With ωB97X-D3(BJ), we obtain for gaseous Cu(acac)(py)⁺ (doublet, cation of: (acetylacetonato)(pyridine)copper) a stockholder (Hirshfeld) charge on Cu of 0.71 e, a Hirshfeld charge on the acac ligand of -0.05 e, a Hirshfeld charge on the pyridine ligand of 0.34 e, a net Hirshfeld spin population at the Cu site of 0.66, a Hirshfeld spin (nα − nβ) on the acetylacetonato ligand of 0.30 and a Hirshfeld spin density on py of 0.04.